| Formula | Symmetry | Case | Theory | Remark | Result |
|---|---|---|---|---|---|
| TaNbCo3Al3 | P4mm | Ni substituting for Co (next to 4 Al, 4 Co and 4 Ta), 1 in 12 | SevenNet-l3i5 (machine-learned potential) | doubtful: it relaxed to a cell whose proportions differ from the given one's by over 8% | substitution energy E_sub -0.05 eV |
| InSbSe3 | #36 | 2D slab, 1L | rVV10 | - | ΔH_f -0.29 eV per atom |
| CeOsSi3 | I4mm | (100) surface, 8.3 Å film | HSE06 | - | calculated energy band gap 0.00 eV |
| CdZn4Se4Te | Imm2 | (100) surface, 8.2 Å film | r2SCAN | - | electron affinity 3.67 eV |
| RuCuAl4 | #139 | substitutional Ag on the Ru site, 1 of 4 replaced | PBEsol | - | density of states within about 0.4 eV of the Fermi energy 0.403 states/eV per atom |
| MnPt5P | #123 | substitutional Au on the Pt site (11-fold site), 1 of 20 replaced | r2SCAN | - | unit-cell edge length a 3.920 Å; c lattice constant 6.945 Å; mean distance between the dopant and its 2 nearest neighbours 2.579 Å; relative variation of the volume per atom 0.717 % |
| SrSbS2I(110) surface | #11 | thickness t = 8.4 Å | HSE06 | doubtful: the cells may differ in a second way, such as a distortion that only some of them made, so their differences needn't come from the stated change | calculated minimum direct band gap 3.036 eV |
| Co2PtPd(100) surface | #129 | thickness t = 6.6 Å | HSE06 | - | vacuum work function 4.52 eV |